Calculated properties

With DFT-r2SCAN, we obtain for monoclinic BaGe2O5 (C2/m) a conduction-band effective mass of 0.36 m_e.
Calculations on TiMnPtAl (F-43m) with r2SCAN+SOC yield a conduction-band effective mass of 1.04 m_e.
Calculations on brookite (TiO2) with GFN1-xTB (tight binding) (remark: doubtful) yield a conduction-band effective mass of 2.82 m_e. As measured, TiO2 (anatase, I41/amd) has an electron mass of 1 m_e (single crystal).
With GFN1-xTB (tight binding), we obtain for Si (C2/m) (+3.6% biaxial strain in the (010) plane, other dimensions held) (remark: doubtful) a conduction-band effective mass of 0.39 m_e. As measured, unstrained Si (phase not stated) has an electron mass of 0.19 m_e (lowest value of the anisotropic mass).
Calculations on trigonal BaTeWO6 (P3) with DFT-r2SCAN (remark: doubtful: two programs disagree under PBEsol) yield a conduction-band effective mass of 1.39 m_e.
Calculations on Zn5S4Te (I-4) with DFT-HSE06 yield a conduction-band effective mass of 0.17 m_e.
With DFT (LDA), we obtain for monoclinic C5H8Se3 (C2/c) (lattice fixed to that of C5H8Te3) a conduction-band effective mass of 2.41 m_e.
Calculations on triclinic C10H8Br2Cl2As2Pt (P-1) with rVV10 yield a conduction-band effective mass of 0.78 m_e.
Calculations on trigonal NaInHfF6 (P312) ((10-10) in-plane biaxial strain of +2%) with BLYP yield a conduction-band effective mass of 0.75 m_e.
Calculations on Ga4AlBAs6 (P3m1) with DFT-r2SCAN (remark: doubtful: the gap is so narrow that the bands may be inverted) yield a conduction-band effective mass of 0.09 m_e.
With BLYP, we obtain for tetragonal Ti2RuNiAs2 (I-42d) a conduction-band effective mass of 1.13 m_e.
With DFT-PBEsol, we obtain for K2MnS2 (Ibam) (-0.75% uniaxial strain along [100]) a conduction-band effective mass of 3.94 m_e.
With DFT-PBEsol, we obtain for orthorhombic Lu2Cu2SrPbS6 (Amm2) (+1.5% uniaxial strain parallel to [100]) a conduction-band effective mass of 0.62 m_e.
With DFT (LDA), we obtain for C2H6N10O2 (P-1) (at 4.5 GPa) a conduction-band effective mass of 2.70 m_e.
Calculations on YAlO2S (P4mm) with LAK yield a conduction-band effective mass of 0.53 m_e.
Calculations on monoclinic Cs4BiAsO5 (Cm) with DFT-PBEsol yield a conduction-band effective mass of 1.58 m_e.
Calculations on triclinic C4H5N3Se5 (P-1) with rVV10 yield a conduction-band effective mass of 1.38 m_e.
Calculations on triclinic KPH (P1) with SCAN yield a conduction-band effective mass of 0.51 m_e.
Calculations on Ga2SeS (Cm) with TASK yield a conduction-band effective mass of 0.34 m_e.
Calculations on tetragonal ZnGaAlS4 (I-4) ((001) in-plane biaxial strain of -1.2%) with PBEsol+D3(BJ) yield a conduction-band effective mass of 0.25 m_e.
With DFT-PBEsol, we obtain for cubic perovskite SrSiO3 ((001) in-plane biaxial strain of -1.5%) a conduction-band effective mass of 0.34 m_e.
With r2SCAN+D3(BJ), we obtain for monoclinic C3H3BrN2O3 (P21/m) ((001) in-plane biaxial strain of +0.5%) a conduction-band effective mass of 4.77 m_e.
With rVV10, we obtain for monoclinic C6H4BCl3N2Te (C2/m) (lattice fixed to that of C6H4BCl3N2Se) a conduction-band effective mass of 1.87 m_e.
With AK13, we obtain for rhombohedral RbK4CuAs2 (R-3m) (remark: doubtful) a conduction-band effective mass of 1.03 m_e.
With vdW-DF-cx, we obtain for YSc3In2N6 (Amm2) (-3.6% biaxial strain in the (001) plane) (remark: doubtful) a conduction-band effective mass of 0.31 m_e.
Calculations on tetragonal Pb2MoWO8 (I-4) (lattice fixed to that of Ba2MoWO8) with DFT-HSE06 yield a conduction-band effective mass of 1.02 m_e.
With DFT-HSE06, we obtain for α-rhombohedral B (+1.6% uniaxial strain parallel to [11-20]) (remark: doubtful) a conduction-band effective mass of 0.65 m_e. Experiment gives unstrained B (β-rhombohedral, R-3m) an electron mass of 4.5 m_e.
With EV93, we obtain for monoclinic Ge2H2Cl4 (P21/c) a conduction-band effective mass of 3.08 m_e.
With MS-PBEl, we obtain for orthorhombic RbKS (Pnma) a conduction-band effective mass of 0.34 m_e.
Calculations on hexagonal CdSnSeTe (P63mc) with DFT (LDA) yield a conduction-band effective mass of 0.20 m_e.
With DFT-r2SCAN, we obtain for double perovskite Sr2AlNbO6 (+3% biaxial strain in (001), no Poisson relaxation) (remark: doubtful) a conduction-band effective mass of 1.06 m_e.
Calculations on Cd2Be3Te5 (I-4m2) with DFT-r2SCAN (remark: doubtful) yield a conduction-band effective mass of 0.64 m_e.